the Hf–O bond-breaking reaction of Hf(OH)3-OHf(OH)3 (HfO2 cluster model) in water with NH2OH as the O-nucleophile (3 additional explicit waters, etchant concentration 1 mol/L, via initial coordination of the entering group to the metal) was studied in ωB97M-V/SMD//B3LYP-D4 (remark: this method missed its lab check; includes the metal's uptake of water; the metal may hold too few waters; forms with a further bridge, which can be much lower, were left out), where its Gibbs energy of the reactant complex relative to the separated reactants (25 °C) equals -95.1 kJ/mol, its Gibbs energy of the first transition state relative to the separated reactants (Hf-O forms and H transfer, 25 °C) equals -37.9 kJ/mol, its Gibbs energy of the first intermediate relative to the separated reactants (with the bond whole and a new group other than water on the metal, 25 °C) equals -84.4 kJ/mol, its Gibbs energy of the second transition state relative to the separated reactants (H transfer, 25 °C) equals -69.3 kJ/mol, its Gibbs energy of the second intermediate relative to the separated reactants (with the bond whole and a new group other than water on the metal, 25 °C) equals -94.0 kJ/mol and its Gibbs energy of the third transition state relative to the separated reactants (Hf-O breaks, 25 °C) equals -36.9 kJ/mol.
Bis(ethylcyclopentadienyl)ruthenium adsorbed on a full inhibitor layer of 2,2,6,6-tetramethyl-3,5-heptanedione (enol) (bound by Hthd → C11H19O2* + ½ H2; 1.3 per nm²), less one molecule per cell, on clean Cu(111) (cell footprint 1.48 nm², gas pressure set to 10 Pa) was studied in transition-state theory on optB88-vdW//r²SCAN+rVV10 (remark: not checked against measurements; the inhibitors move aside, over an unknown barrier; with estimated vibrations), where its log10 of the equilibrium fractional coverage by the intact molecule, ignoring reactions (250 °C) equals -2.5.